Within r2SCAN+U, CaGe₂VO₇ in C2 is found to have a hole effective mass at 3° from [101] of 9.4 m0, a hole effective mass at 18° from [101̄] of 33 m0 and a hole effective mass along b of 44 m0.